Simulation summary

Compound & Space group & Theory & Average Bader volume per Na atom [Å3] & Average Bader volume per Ag atom [Å3] & Average Bader volume per Ti atom [Å3] & Average Bader volume per Cl atom [Å3] \\
\hline
NaAgTiCl6 & P312 & r2SCAN+rVV10 & 9.5 & 19.0 & 8.3 & 29.7 \\